According to DFT-r2SCAN, a (101̄0) slab of Ni₄SiB (P6̄) (no spin) has a surface energy of 2.30 J/m².